DFT results

r²SCAN+rVV10, from the Fermi surface predicts that K4PdAuH8 (C2/m) has an average Drude plasma frequency of 1.78 eV.

r²SCAN, from the Fermi surface predicts that Zr3Mo3BP2 (P-62m) has an average Drude plasma frequency of 2.56 eV.

r²SCAN, from the Fermi surface predicts that ThCr2Si2-type LuIr2Si2 (I4/mmm) has an average Drude plasma frequency of 4.57 eV.

r²SCAN+rVV10, from the Fermi surface predicts that KBaAu4 (P6/mmm) has an average Drude plasma frequency of 4.23 eV.